DFT results

At the DFT-r2SCAN level, ScMg₂Ag₆ (#15) shows an electrons per atom (filled shells, Sc 3d) of 1.9, a band centre from the Fermi level (filled shells, Sc 3d) of -2.06 eV, an electrons per atom (filled shells, Ag 4d) of 9.8 and a band centre from the Fermi level (filled shells, Ag 4d) of -5.26 eV.